At the the study of a defect (r²SCAN, against HSE06's band edges, with one trapped carrier's self-interaction removed) level, Sb at the Si position in pyrochlore-type Sc2Si2O7 shows a ΔHf of the defect at EF = E_VBM + Eg/2 in its most favorable growth limit of 0.84 eV.
At the the study of a defect (r²SCAN, against HSE06's band edges) level, Sb at the Zr position in ferroelectric orthorhombic ZrO2 shows a ΔHf of the defect at EF = E_VBM + Eg/2 in its most favorable growth limit of 0.54 eV.
According to the study of a defect (r²SCAN, against HSE06's band edges), interstitial H in Ag2BeSiS4 (space group I-4) has a ΔHf of the defect at EF = E_VBM + Eg/2 in its most favorable growth limit of 1.99 eV.
At the the study of a defect (r²SCAN+rVV10, against HSE06's band edges) level, a Br interstitial defect in monoclinic Zn2Sn2SbP3 (space group C2, monoclinic) shows a ΔHf of the defect at EF = E_VBM + Eg/2 in its most favorable growth limit of 3.31 eV and a midgap interstitial formation energy E_form relative to the elemental phase of 1.95 eV.
According to the study of a defect (r²SCAN, against HSE06's band edges), a Ga self-interstitial in triclinic InGa3O6 (space group P-1, triclinic) has a ΔHf of the defect at EF = E_VBM + Eg/2 in its most favorable growth limit of -0.39 eV and a midgap interstitial formation energy E_form relative to the elemental phase of -0.98 eV.
According to the study of a defect (r²SCAN, against HSE06's band edges), a Fe interstitial defect in monoclinic Cd2Ge2AsP3 (space group C2, monoclinic) has a ΔHf of the defect at EF = E_VBM + Eg/2 in its most favorable growth limit of 2.56 eV and a midgap interstitial formation energy E_form relative to the elemental phase of 1.79 eV.
At the the study of a defect (r²SCAN, against HSE06's band edges) level, interstitial Co in Ca2ZrO4 (space group Pbam) shows a ΔHf of the defect at EF = E_VBM + Eg/2 in its most favorable growth limit of 3.18 eV and a midgap interstitial formation energy E_form relative to the elemental phase of 3.18 eV.
At the the study of a defect (r²SCAN, against HSE06's band edges) level, a Ca interstitial defect in rhombohedral HgGa4Sb4Te (space group R3m, rhombohedral) shows a ΔHf of the defect at EF = E_VBM + Eg/2 in its most favorable growth limit of 1.86 eV and a midgap interstitial formation energy E_form relative to the elemental phase of -1.57 eV.
At the the study of a defect (r²SCAN+rVV10, against HSE06's band edges) level, a Na interstitial defect in tetragonal MgHg2Cd2Te5 (space group I-4m2, tetragonal) shows a ΔHf of the defect at EF = E_VBM + Eg/2 in its most favorable growth limit of 0.11 eV and a midgap interstitial formation energy E_form relative to the elemental phase of -1.44 eV.
According to the study of a defect (r²SCAN, against HSE06's band edges), a Cd interstitial defect in rhombohedral GaAl7O12 (space group R-3, rhombohedral) has a ΔHf of the defect at EF = E_VBM + Eg/2 in its most favorable growth limit of 8.52 eV and a midgap interstitial formation energy E_form relative to the elemental phase of 8.52 eV.
At the the study of a defect (r²SCAN, against HSE06's band edges, with one trapped carrier's self-interaction removed) level, Ge at the P position in rhombohedral ZnAlPS (space group R3m, rhombohedral) shows a ΔHf of the defect at EF = E_VBM + Eg/2 in its most favorable growth limit of 1.19 eV.
At the the study of a defect (r²SCAN, against HSE06's band edges) level, interstitial Ge in Ca2Ge7O16 (space group P-4b2) shows a ΔHf of the defect at EF = E_VBM + Eg/2 in its most favorable growth limit of 0.47 eV and a midgap interstitial formation energy E_form relative to the elemental phase of 0.47 eV.
According to the study of a defect (r²SCAN, against HSE06's band edges), interstitial F in LuBiO4 (space group P4/nbm) has a ΔHf of the defect at EF = E_VBM + Eg/2 in its most favorable growth limit of 1.40 eV and a midgap interstitial formation energy E_form relative to the elemental phase of -1.49 eV.
At the the study of a defect (r²SCAN, against HSE06's band edges) level, a H interstitial defect in moganite-type AlPO4 shows a ΔHf of the defect at EF = E_VBM + Eg/2 in its most favorable growth limit of 1.82 eV.
At the the study of a defect (r²SCAN+rVV10, against HSE06's band edges) level, interstitial N in Ag2HgSnS4 (space group Pmn21) shows a ΔHf of the defect at EF = E_VBM + Eg/2 in its most favorable growth limit of 3.40 eV and a midgap interstitial formation energy E_form relative to the elemental phase of 2.37 eV.
According to the study of a defect (r²SCAN, against HSE06's band edges), Si at the N position in tetragonal Mg3BN3 (space group P4/mmm, tetragonal) has a ΔHf of the defect at EF = E_VBM + Eg/2 in its most favorable growth limit of 4.17 eV and a formation energy of the defect on its preferred site (Fermi level at midgap, most favourable chemical potentials) of 4.17 eV.
According to the study of a defect (r²SCAN+rVV10, against HSE06's band edges), a Li interstitial defect in monoclinic Cd2Sn2Sb3As (space group C2, monoclinic) has a ΔHf of the defect at EF = E_VBM + Eg/2 in its most favorable growth limit of 0.34 eV and a midgap interstitial formation energy E_form relative to the elemental phase of -0.92 eV.
At the the study of a defect (r²SCAN+rVV10, against HSE06's band edges, with one trapped carrier's self-interaction removed) level, a H interstitial defect in cubic Ti(CO3)2 (space group Pa-3, cubic) shows a ΔHf of the defect at EF = E_VBM + Eg/2 in its most favorable growth limit of -0.43 eV.
According to the study of a defect (r²SCAN+rVV10, against HSE06's band edges), an O interstitial defect in trigonal Bi4As2S3 (space group P-3m1, trigonal) has a ΔHf of the defect at EF = E_VBM + Eg/2 in its most favorable growth limit of 1.06 eV and a midgap interstitial formation energy E_form relative to the elemental phase of -1.30 eV.
At the the study of a defect (r²SCAN, against HSE06's band edges) level, Bi at the Si position in tetragonal Be2GeSiN4 (space group I-4, tetragonal) shows a ΔHf of the defect at EF = E_VBM + Eg/2 in its most favorable growth limit of 5.60 eV.
According to the study of a defect (r²SCAN+rVV10, against HSE06's band edges), a S interstitial defect in trigonal Cd5TeSe4 (space group P3m1, trigonal) has a ΔHf of the defect at EF = E_VBM + Eg/2 in its most favorable growth limit of 1.84 eV and a midgap interstitial formation energy E_form relative to the elemental phase of 1.31 eV.
According to the study of a defect (r²SCAN, against HSE06's band edges), a Fe interstitial defect in rhombohedral Zn4Se3S (space group R3m, rhombohedral) has a ΔHf of the defect at EF = E_VBM + Eg/2 in its most favorable growth limit of 2.33 eV and a midgap interstitial formation energy E_form relative to the elemental phase of 2.33 eV.
At the the study of a defect (r²SCAN, against HSE06's band edges) level, a N interstitial defect in monoclinic YZrO3 (space group C2, monoclinic) shows a ΔHf of the defect at EF = E_VBM + Eg/2 in its most favorable growth limit of 0.74 eV and a midgap interstitial formation energy E_form relative to the elemental phase of -3.04 eV.
At the the study of a defect (r²SCAN, against HSE06's band edges) level, Co on Sn's site in In4Sn3O12 (space group P-1) shows a ΔHf of the defect at EF = E_VBM + Eg/2 in its most favorable growth limit of 1.51 eV.